Q: What does rev-vdW-DF2 give for N/Mo(111) (least strongly bound atom of the N adlayer (5.8 nm⁻², 3 per cell), lowest-energy site, other adatoms remaining on the surface)?
A: The largest atomic displacement in the host lattice caused by all the cell's nitrogen atoms together is 0.21 Å and the elastic energy stored in the cell's host lattice by all its nitrogen atoms is 0.62 eV.

Task: estimate the rev-vdW-DF2 result for subsurface interstitial H under the N-terminated ε-TaN(10-11) surface (the most weakly bound atom of an adsorbed layer of 9.5 H atoms/nm² (8 per cell), with the others left on the surface, most stable site up to 2.15 Å deep).
Answer: largest atomic displacement in the host lattice caused by all the cell's hydrogen atoms together 0.13 Å and elastic energy stored in the cell's host lattice by all its hydrogen atoms 0.73 eV

Task: estimate the rev-vdW-DF2 result for O/Rh(100) (least strongly bound atom of the O adlayer (5.2 nm⁻², 3 per cell), lowest-energy site, other adatoms remaining on the surface).
Answer: largest atomic displacement in the host lattice caused by all the cell's oxygen atoms together 0.12 Å and elastic energy stored in the cell's host lattice by all its oxygen atoms 0.34 eV

Task: estimate the rev-vdW-DF2 result for tetragonal MoSi₂(110) (Mo/Si-terminated) with O in a subsurface interstitial site (weakest-bound O at 9.3 atoms/nm² (5/cell), most stable site at 2.15–4.3 Å depth, others still adsorbed).
Answer: largest atomic displacement in the host lattice caused by all the cell's oxygen atoms together 1.15 Å and elastic energy stored in the cell's host lattice by all its oxygen atoms 3.33 eV